When CHf3N2 in #139 is calculated with GGA-PBEsol, the V/N is 12 Å³ per atom. When Hf4RhAu in P4/mmm is calculated with GGA-PBEsol, the V/N is 19 Å³ per atom.